{"compound": "(010) uranium monosilicide surface", "space_group": "Pnma", "system": "d_slab = 3.5 Å", "method": "PBEsol", "net magnetization [Bohr magnetons per atom]": 1.41}